First-principles data

crystal; symmetry; case; functional; remark; result; lab value
CuGePSe; R3m, #160; -; r2SCAN; -; "equilibrium crystal shape (ECS) elongation 1.15; particle flatness (Wulff model) 1; percentage of total facet area from the dominant form in the equilibrium morphology 37 %; mean surface energy of the equilibrium morphology 0.56 J/m²; formation energy at a particle size of 5 nm -0.108 eV/atom; ECS sphericity 0.93"; -
CaRhCu; Pnma; -; r2SCAN+rVV10; -; net magnetization 0.0 μ_B/atom; -
Zn3Al2Te6; R3, #146; -; r2SCAN; -; "D_calc 5.04 g/cc; energy relative to competing phases 18 meV/atom; atomisation energy per atom 2.85 eV/atom"; -
K3SeI; Pnma, #62; -; HSE06; -; theoretical band-gap energy 2.7 eV; -
Sr2CuAl7; P-4m2, #115; -; r2SCAN; -; lowest E_f (antisite pair) -0.52 eV; -
Th4As3Se; Pmmm, #47; -; r2SCAN+rVV10; -; theoretical band-gap energy 0.0 eV; -
Zn16TeSe15; Cm; (001) surface; r2SCAN; -; surface energy γ 0.4 J/m²; -
CaPdIn2; Cmcm, #63; -; r2SCAN; -; bulk modulus B0 67 GPa; -
cubic potassium tantalate; -; -; LDA; -; "D_calc 7.21 g/cc; energy relative to competing phases -90 meV/atom"; density = 7.012 g/cm³ (cubic perovskite)
TiSn15O32; Fmmm, #69; -; r2SCANh; -; mean atomic volume 12 A^3/atom; -
Ho3CrO6 (0001) surface; R-3, #148; -; r2SCAN+U; may be polar; surface energy γ 1.6 J/m²; -
NiGa3(NO2)4(NO3)16 (11-1) surface; P1, #1; -; r2SCAN+rVV10; -; surface energy γ 0.2 J/m²; -
U3Ge; Pm-3m; -; r2SCAN; -; "D_calc 16.56 g/cc; energy relative to competing phases 62 meV/atom; atomisation energy per atom 5.24 eV/atom; DOS at the Fermi level 1.58 per eV per atom"; -
Ca4CoO6; R-3c, #167; -; r2SCAN+U; -; mean atomic volume 12 A^3/atom; -
LaScCu4; P6/mmm; (11-24) surface; r2SCAN; -; work function φ 3.3 eV; -
SrYCuTe3 (001) surface; Cmcm, #63; -; r2SCAN+rVV10; -; surface energy γ 0.6 J/m²; -
Lu2GeO5; C2/c, #15; -; HSE06; -; theoretical smallest valence-to-conduction band separation at the same k-point 5.55 eV; -
ZnFe2O4 (zinc ferrite); Imma, #74; -; r2SCAN+U; -; formation enthalpy -1.7 eV/atom; ZnFe2O4 (franklinite, Fd-3m): formation enthalpy = -1188.1 kJ/mol (298.15 K)
CuCdAlTe3; Cm, #8; -; the study of doping limits (r2SCAN, against HSE06's band edges); -; "n-type doping limit below the CBM 0.687 eV; Fermi-level limit for hole doping, measured upward from the top of the valence band -0.06 eV"; -
Li6Mn2O7; P-1; -; r2SCAN; -; mean atomic volume 9 A^3/atom; -
Bi2(SeO3)2(SeO4); C2/c; -; HSE06; -; "theoretical smallest valence-to-conduction band separation at the same k-point 5.11 eV; theoretical energy gap including spin-orbit interaction 4.51 eV"; -
C49 hafnium disilicide; -; O in an interstitial position (O_i); r2SCAN; -; "Eb of one added O atom 1.35 eV; ΔV_rel(O_i) 14.6 Å3; change in the cell's net magnetic moment due to a single oxygen interstitial 0.00 μ_B"; -
Ca6AuIn2; P42/mnm; -; r2SCAN; -; net magnetization 0.0 μ_B/atom; -
RbInTe; Pnma, #62; -; HSE06+D3; -; mean atomic volume 37 A^3/atom; -